DFT (r2SCAN) predicts that Cs2GeW3O12 in C2 has a n(W 5d) per atom summed over filled states of 3.1, an occupied W 5d band center relative to the valence band maximum of -4.20 eV, a n(O 2p) per atom summed over filled states of 4.9 and an occupied O 2p band center relative to the valence band maximum of -2.40 eV.
r2SCAN+rVV10 predicts that Na2AuInI6 in R3 has a n(Au 5d) per atom summed over filled states of 9.8, an occupied Au 5d band center relative to the valence band maximum of -2.36 eV, a n(In 5s) per atom summed over filled states of 1.1, an occupied In 5s band center relative to the valence band maximum of -5.76 eV, a n(In 5p) per atom summed over filled states of 1.7 and a n(I 5p) per atom summed over filled states of 5.4.
DFT (r2SCAN) gives AgAu2Zn2 in C2/m a n(Ag 4d) per atom summed over filled states of 9.9, a normalized first moment of the occupied Ag 4d projected density of states about E_F of -5.19 eV, a n(Au 5d) per atom summed over filled states of 9.8, a normalized first moment of the occupied Au 5d projected density of states about E_F of -4.95 eV, a n(Zn 3d) per atom summed over filled states of 10 and a normalized first moment of the occupied Zn 3d projected density of states about E_F of -7.83 eV.
DFT (r2SCAN) gives FePd3Pt4 in C2/m a n(Fe 3d) per atom summed over filled states of 6.4, a normalized first moment of the occupied Fe 3d projected density of states about E_F of -3.87 eV, a n(Pd 4d) per atom summed over filled states of 9.3, a normalized first moment of the occupied Pd 4d projected density of states about E_F of -2.80 eV, a n(Pt 5d) per atom summed over filled states of 9.0 and a normalized first moment of the occupied Pt 5d projected density of states about E_F of -3.43 eV.
r2SCAN+rVV10 predicts that C32H36Br2N4 in P-1 has a n(C 2p) per atom summed over filled states of 2.8, an occupied C 2p band center relative to the valence band maximum of -5.16 eV, a n(H 1s) per atom summed over filled states of 0.7, an occupied H 1s band center relative to the valence band maximum of -5.52 eV, a n(N 2p) per atom summed over filled states of 3.6 and an occupied N 2p band center relative to the valence band maximum of -4.90 eV.
DFT (r2SCAN) gives GdCuSn in P63mc a n(Gd 5d) per atom summed over filled states of 2.3, a normalized first moment of the occupied Gd 5d projected density of states about E_F of -2.57 eV, a n(Gd 4f) per atom summed over filled states of 7.0, a normalized first moment of the occupied Gd 4f projected density of states about E_F of -5.63 eV, a n(Cu 3d) per atom summed over filled states of 9.7 and a normalized first moment of the occupied Cu 3d projected density of states about E_F of -3.28 eV.
DFT (r2SCAN) predicts that Zr2Cu2Sn in P4/mbm has a n(Sn 5p) per atom summed over filled states of 3.3 and a normalized first moment of the occupied Sn 5p projected density of states about E_F of -3.26 eV.
DFT (r2SCAN) predicts that RbLaF4 in Pnma has a n(F 2p) per atom summed over filled states of 5.6 and an occupied F 2p band center relative to the valence band maximum of -1.01 eV.
DFT (r2SCAN) predicts that Nb2FePdSn2 in I-42d has a n(Nb 4d) per atom summed over filled states of 4.2, an occupied Nb 4d band center relative to the valence band maximum of -2.04 eV, a n(Fe 3d) per atom summed over filled states of 7.0, an occupied Fe 3d band center relative to the valence band maximum of -1.38 eV, a n(Pd 4d) per atom summed over filled states of 9.1 and an occupied Pd 4d band center relative to the valence band maximum of -4.25 eV.
r2SCAN+U gives Bi2CuO4 in I4cm a n(O 2p) per atom summed over filled states of 5.0 and an occupied O 2p band center relative to the valence band maximum of -2.86 eV.
DFT (r2SCAN) gives EuRh2Ge2 in I4/mmm a n(Ge 4s) per atom summed over filled states of 1.3, a normalized first moment of the occupied Ge 4s projected density of states about E_F of -9.42 eV, a n(Ge 4p) per atom summed over filled states of 2.7 and a normalized first moment of the occupied Ge 4p projected density of states about E_F of -3.67 eV.
DFT (r2SCAN) predicts that BaRh2InGa in P4/nmm has a n(In 5p) per atom summed over filled states of 2.0, a normalized first moment of the occupied In 5p projected density of states about E_F of -3.17 eV, a n(Ga 4s) per atom summed over filled states of 1.3, a normalized first moment of the occupied Ga 4s projected density of states about E_F of -6.49 eV, a n(Ga 4p) per atom summed over filled states of 2.2 and a normalized first moment of the occupied Ga 4p projected density of states about E_F of -2.48 eV.
r2SCAN+U+rVV10 gives TlMnBr2Cl in P4/mmm a n(Tl 6s) per atom summed over filled states of 2.0, an occupied Tl 6s band center relative to the valence band maximum of -3.40 eV, a n(Tl 6p) per atom summed over filled states of 0.7, a n(Mn 3d) per atom summed over filled states of 5.2, an occupied Mn 3d band center relative to the valence band maximum of -2.70 eV and a n(Br 4p) per atom summed over filled states of 5.5.
DFT (r2SCAN) gives ScCu6Si2 in P4/mmm a n(Sc 3d) per atom summed over filled states of 2.0, a normalized first moment of the occupied Sc 3d projected density of states about E_F of -2.24 eV, a n(Cu 3d) per atom summed over filled states of 9.8, a normalized first moment of the occupied Cu 3d projected density of states about E_F of -3.39 eV, a n(Si 3p) per atom summed over filled states of 3.4 and a normalized first moment of the occupied Si 3p projected density of states about E_F of -4.06 eV.
r2SCAN+rVV10 gives NaBa3NbS6 in R-3c a n(Ba 5p) per atom summed over filled states of 6.0, an occupied Ba 5p band center relative to the valence band maximum of -11.83 eV, a n(Nb 4d) per atom summed over filled states of 3.7, a n(S 3p) per atom summed over filled states of 5.1 and an occupied S 3p band center relative to the valence band maximum of -1.66 eV.
r2SCAN+rVV10 gives CrRuSb6 in C2/m a n(Cr 3d) per atom summed over filled states of 5.0, a normalized first moment of the occupied Cr 3d projected density of states about E_F of -1.62 eV, a n(Ru 4d) per atom summed over filled states of 7.6, a normalized first moment of the occupied Ru 4d projected density of states about E_F of -1.79 eV, a n(Sb 5s) per atom summed over filled states of 1.7 and a normalized first moment of the occupied Sb 5s projected density of states about E_F of -8.93 eV.